DFT results

- bare monoclinic ZrO2(-111), surface Zr atom (bonded to 6 O, and to F of the adsorbate; 1.3 Å below the adsorbate-free surface's top heavy atom) beside reacted HF (split into F (on Zr) and H (on O)), coverage 0.75 per nm²: r2SCAN ΔSCF on r2SCAN+rVV10 geometries (remark: its lab check passed, but had no case like this; other products may be lower; less sure for a transition metal in a compound) core-level Zr 3d5/2 binding-energy shift (relative to the substrate's own line) 0.14 eV, initial-state part of the Zr 3d5/2 shift (relative to the substrate's own line) -0.03 eV, final-state (screening) part of the Zr 3d5/2 shift (relative to the substrate's own line) 0.17 eV
- unpassivated silicon (100) in the p(2×2) tilted-dimer structure, Zr atom (bonded to 4 Cl, and to 2 Si of the surface) of intact adsorbed ZrCl4, adsorbed at a surface density of 0.85 × 10¹⁴ per cm²: PBEsol ΔSCF on r2SCAN+rVV10 geometries (remark: not checked against measurements; partly dissociated, with a bond stretched by over 18%; at best metastable, as a reacted form is lower; less sure, as electrons probably drifted into a level that the hole pulls down; less sure for a transition metal in a compound) core-level Zr 3d5/2 binding-energy shift (relative to Zr bonded to 4 Cl in gaseous ZrCl4) -3.40 eV